First-principles data

With LDA, we obtain for polar orthorhombic Hf₀.₅Zr₀.₅O₂ (space group 29) with cation-site Sr at 6.25% and compensating O vacancies on 3.12% of the O sublattice ((001) film with εxx = εyy = 0% in the film plane, one Hf₁₅Zr₁₅Sr₂O₆₂ SQS supercell, homogeneous reversal, former spacer layers carrying the polarization afterwards and former polar layers acting as spacers) (remark: not checked against measurements) a polarization reversal barrier of 54.5 meV per formula unit, an energy of the switched state referenced to the as-built state, dopants staying on the same sites of 49.7 meV per formula unit and a half the switched polarization along c of 39.4 μC/cm². With BEEF-vdW on rescaled rev-vdW-DF2 geometries, we obtain for stepped Ru(101̄5) with one Ru atom at a depth of 3.9 Å replaced by Mg (remark: the same calculation in rev-vdW-DF2 missed its lab check on pure metals) a substitution energy of Mg for Ru relative to bulk Mg and bulk Ru of 0.41 eV. Calculations on a Ga atom (bonded to 4 O; 2.10 Å from the defect) at an O vacancy (charge +2; the missing O was bonded to 1 In, 2 Ga and 1 Zn; nearest metals Ga at 2.1 Å, Ga at 2.3 Å, In at 2.7 Å, Ga at 3.0 Å and Zn at 3.0 Å) in amorphous mixed oxide of indium, gallium and zinc in the atomic proportions 2:1:1 with r²SCAN (remark: such values missed their lab check; a learned potential made the glass; includes a lasting rearrangement of the glass) yield a ⁷¹Ga quadrupolar coupling constant C_Q of 16.0 MHz and an EFG asymmetry parameter η of 0.57. Calculations on In on Al's site near the interface of Al2O3 on As-terminated In0.5Ga0.5As(001) (5.1 Å into the amorphous Al2O3 from interface 1, the upper As-terminated (001) face of In0.5Ga0.5As against Al2O3, at a site bonded to 5 O, Fermi level at the VBM of In0.5Ga0.5As, against tetragonal In and fcc Al) with HSE06 (remark: one site in one model; includes a wider rearrangement of the stack; a hybrid's energy for a metal is a doubtful reference; not checked against measurements) yield a formation energy for a defect charge of -1 of 5.43 eV. Calculations on the aqueous conversion of [Mo(C6H4O2)(H2O)4]⁺ (octahedral, quartet, ligand bound by 2 phenolic O) to [Mo(C6H5O2)(OH)(H2O)4]⁺ (octahedral, quartet, ligand bound by 1 phenolic O, protonated at phenolic O) (balanced by liquid water; ligand, in any protonation state: catecholate) with ωB97M-V/SMD//B3LYP-D4 with no outer waters (remark: not checked against measurements; a structure keeps a stray imaginary mode) yield a ΔG⦵ at 25 °C of 23.6 kJ/mol. With ωB97M(2) with measured sublimation enthalpies, we obtain for the reaction Rh(hfac)(CO)2(g) + AlH3(N(CH3)3)(g) → Rh(s) + AlH2(hfac)(g) + N(CH3)3(g) + 2 CO(g) + 1/2 H2(g) (hfac: hexafluoroacetylacetonate) (remark: the same calculation in ωB97M-V missed its lab check) a 298 K reaction enthalpy of -0.30 eV. With optB88-vdW on rev-vdW-DF2 geometries, we obtain for an ordered monolayer of the aminosilane C10H16F9NSi (O-H* + R-SiMe2(NMe2) → O-SiMe2R* + HNMe2, R = 1H,1H,2H,2H-perfluorohexyl) on hydroxylated α-Al2O3(0001), with 15.3 bridging OH per nm² (2.04 molecules per nm², 2 per cell) (remark: not checked against measurements) a reaction energy per molecule relative to the uncoated surface and gas-phase molecules (negative = favorable) of -1.06 eV. With LAK on r2SCAN geometries, we obtain for an O atom (bonded to 1 In and 3 Zn; 3.62 Å from the defect) at an O vacancy (charge 0; the missing O was bonded to 3 In and 2 Zn; nearest metals Zn at 1.6 Å, In at 1.9 Å, In at 2.4 Å, Zn at 2.4 Å and In at 2.7 Å) in amorphous indium-zinc oxide (1:2 In:Zn) (remark: such values missed their lab check; a learned potential made the glass; includes a lasting rearrangement of the glass) a C_Q(¹⁷O) of 3.23 MHz. With HSE06 on r2SCAN geometries, we obtain for an In atom (neighbours O at 2.17, 2.17, 2.20, 2.20 and 2.20 Å; H at 1.94 Å; nearest metal Zn at 2.99 Å; 1.94 Å from the defect) at an O vacancy holding one H (charge 0; as H on metal; the missing O was bonded to 2 In and 1 Ga; nearest metals Ga at 1.7 Å, In at 2.0 Å, In at 2.4 Å, Ga at 3.3 Å and Zn at 3.4 Å) in amorphous InGaZnO4 (cooled at 3 K/ps) (remark: a learned potential made the glass; it may ionize in a larger cell; this form is never the stable one in HSE06) a spin-up minus spin-down s-electron count in the atomic PAW sphere of 0.018 electrons, a p spin population ρp inside the atom's PAW sphere of 0.016 electrons and a d-orbital spin population in the atom's PAW sphere of 0.004 electrons. Calculations on a Sr–Ta defect pair (Sr_{Zr}–Ta_{Zr}) in monoclinic zirconium dioxide in P2₁/c (charge 0, spin 1/2, about C1 symmetry, nucleus: Zr with 7 O at 2.03 to 2.47 Å, 2.04 Å from the atom with the most spin) with r2SCAN on HSE06 geometries (remark: this charge is never the stable one) yield a ⁹¹Zr quadrupole coupling constant CQ of 30.0 MHz and an atomic spin population (Voronoi partitioning) of -0.016 electrons. Calculations on monoclinic (P21/c) HfO2 with Sc on 6.25% of the cation sites and compensating vacancies on 1.56% of the O sites (clamped to the polar phase's (111) plane at +1% biaxial strain, in its own lowest orientation, one quasi-random Hf30Sc2O63 cell) with r2SCAN+rVV10 yield an average in-plane normal stress, (σ1 + σ2)/2, tension positive of -5.9 GPa. With DD-PBE0 on HSE06 geometries, we obtain for a C–Si defect pair (C_{Si}–Si_{C}) in 4H-silicon carbide (4H polytype, charge +1, spin 1/2, on the hexagonal site of C and the quasi-cubic site of Si, about Cs symmetry, nucleus: Si with 3 C at 1.85 to 1.87 Å and 1 Si at 2.26 Å, 2.26 Å from the atom with the most spin, mean of 2 alike) (remark: the isotropic part lacks core polarization) a Si-29 contact hyperfine constant of -6.80 MHz and a silicon-29 dipolar hyperfine coupling constant (A∥ − A_iso)/2 of -15.9 MHz. With r2SCAN+rVV10, we obtain for a two-dimensional GeS monolayer with the SnS-type lattice (at -2% strain along the zigzag axis with the other axis held, in a form that is relaxed from a start with the two planes slid opposite ways, and the metals close together between the chalcogens, on the polar form's lattice) (remark: not checked against measurements; the gap closes away from the polar form, so it's sensitive to the k-mesh) an energy difference ΔE relative to the polar phase of 86.23 meV per 4-atom cell. With r²SCAN, we obtain for a N–vacancy defect pair (Nᵢ–V_{Zr}) in zirconium trialuminide in I4/mmm (D0_23 structure) (remark: not checked against measurements) a relative formation energy of N (most stable site = 0) under extreme Al-rich conditions, at which a native defect forms at no energy cost of 0.00 eV, a relative formation energy of N (most stable site = 0) under extreme Zr-rich conditions, at which a native defect forms at no energy cost of 2.00 eV and a formation energy relative to the most stable N site, at the midpoint of the chemical potential range of 0.60 eV. With RPBE//rev-vdW-DF2, we obtain for the CH₂CHCH + O → CHCHCH + OH reaction with all species adsorbed on Ir(100) an activation barrier with respect to the separately adsorbed reactants of 1.05 eV. Calculations on a Na–vacancy defect pair (Na_{Mg}–V_{O}) in magnesia in Fm3̄m (charge -1, atom: O with 5 Mg at 2.01 to 2.09 Å and 1 Na at 2.24 Å, 2.2 Å from the defect) with r²SCAN (remark: leaves out electrons in basins with no nucleus) yield a ground-state Bader charge of O of -1.66 e and a defect-induced change in the Bader charge on oxygen of 0.01 e.